Compound  Symmetry  Method  Remark  Energy relative to the composition-weighted average of HfSn2 and TiSn2 in their I4/mcm forms [meV/atom]
HfTiSn4  I422  PET-OMat-S (machine-learned potential)  doubtful: the cell and its end members may not have kept one structure  10.73